{"formula": "monoclinic B4 C1", "sg": "Cm", "case": "substitutional N impurity at the C site (NC), site 2a, first shell 4 × B at 1.56 Å on average, μi = μi(elemental)", "xc": "rev-vdW-DF2 with HSE06 band edges", "remark": "not checked against measurements", "formation energy with Fermi level in mid gap [eV]": -0.38, "most stable charge with Fermi level in mid gap [e]": 1}
{"formula": "the gas-phase reaction As(NiPr2)3 → As(NiPr2)2 + NiPr2", "xc": "a collision-limit estimate on PBE0-D3(BJ)", "remark": "not checked against measurements", "log10 of an upper bound on the high-pressure rate constant in s⁻¹ (200 °C)": 1.5, "log10 of an upper bound on the high-pressure rate constant in s⁻¹ (300 °C)": 5.1, "log10 of an upper bound on the high-pressure rate constant in s⁻¹ (400 °C)": 7.5}
{"formula": "wurtzite AlN with Sr on 12.5% of the cation sites and Si on 12.5% of the cation sites", "case": "stress-free, one quasi-random Al36Sr6Si6N48 cell", "xc": "r²SCAN+rVV10", "remark": "this method missed its lab check", "electromechanical coupling kt² [%]": 3.7}
{"formula": "cleavage of adsorbed SiN(C(CH₃)(NCH₃))(CH₃) into surface-bound N,N'-dimethylacetamidinate and Si* on the (0001) face of ruthenium", "case": "Me-amd: N,N'-dimethylacetamidinate", "xc": "RPBE//rev-vdW-DF2", "activation barrier from the adsorbed reactant [eV]": 0.08}
{"formula": "the gas-phase dissociative ionization e⁻ + Si(vinyl)Cl2 → SiCl2 + C2H3⁺ + 2 e⁻", "xc": "B2GP-PLYP-D3(BJ)//ωB97X-D3(BJ)", "remark": "not checked against measurements", "thermochemical threshold energy at 0 K [eV]": 11.01}
{"formula": "step in which adsorbed CH₂CHCH₂O and adsorbed O react to give adsorbed CH₂CHCHO and adsorbed OH on Cu(111)", "xc": "optB88-vdW//rev-vdW-DF2", "remark": "not checked against measurements", "reaction energy (each species adsorbed separately) [eV]": -0.31}
{"formula": "Si_3≡C• defect near the interface of SiO₂ on the polar faces of 4H-SiC", "case": "0.8 Å into the 4H-SiC from interface 2, the C face, (000-1), of 4H-SiC against SiO2, total charge 0, reaction: C• + NH3 → C-NH2 + H", "xc": "r²SCAN+rVV10", "remark": "one path at one site in one model; not checked against measurements", "forward barrier [eV]": 3.29, "reverse barrier [eV]": 0.89, "reaction energy (final less initial state) [eV]": 2.40}
{"formula": "In₂O₃:Si (Ia-3, [Si] = 9.5×10²⁰ cm⁻³, 3.12% of In sites)", "case": "uncharged dopants in a regular array, each next to 6 oxygen atoms, r2SCAN lattice as before doping, point symmetry -3 at the dopant, SOC ignored", "xc": "TASK on r²SCAN geometries", "remark": "the same calculation in HSE06 missed its lab check; another form is close in energy, and other methods may prefer it", "calculated change in the band gap (undoped host with as many electrons in jellium) [eV]": -0.053, "rise of the absorption edge (undoped host with as many electrons in jellium) [eV]": 1.084, "optical effective mass (undoped host with as many electrons in jellium) [m_e]": 0.395, "unscreened plasma energy (undoped host with as many electrons in jellium) [eV]": 1.83}
{"formula": "the aqueous conversion of [Ru(C2H5O7P2)(OH)(H2O)3]⁻ (octahedral, doublet, ligand bound by 2 phosphoryl O, protonated at alcohol O and phosphoryl O) to [Ru(C2H4O7P2)(H2O)3]⁻ (octahedral, doublet, ligand bound by 1 alcohol O and 2 phosphoryl O, protonated at phosphoryl O)", "case": "balanced by liquid water; ligand, in any protonation state: 1-hydroxyethane-1,1-diphosphonate", "xc": "r²SCAN-D4/SMD//B3LYP-D4 with no outer waters", "remark": "not checked against measurements", "standard Gibbs energy change at 25 °C [kJ/mol]": 8.8}
{"formula": "loss of one H atom from adsorbed CH₂CC to the Ni(111) surface, leaving CHCC* and H*", "xc": "RPBE//rev-vdW-DF2", "remark": "not checked against measurements", "reaction energy (each species adsorbed separately) [eV]": 0.32}
{"formula": "t-phase HfO₂ (P42/nmc) with 3.12% Ca (cation-site basis) and 1.56% compensating O vacancies (O-site basis)", "case": "Hf₃₁CaO₆₃ SQS supercell, one configuration, matched to the polar phase's (001) plane at -3% biaxial strain, own lowest-energy orientation", "xc": "LDA", "remark": "not checked against measurements", "mean optical permittivity": 5.17}
{"formula": "gas-phase formation of Nb(NH₂NH)Cl₄ and HCl from NbCl₅ and N₂H₄ by protonolysis", "xc": "r²SCAN-D4//ωB97X-D3(BJ)", "remark": "the same calculation in ωB97M-V missed its lab check on activation energies", "transition-state enthalpy at 298 K (relative to the separated reactants, singlet path, step 1 of 2) [kJ/mol]": -26.3}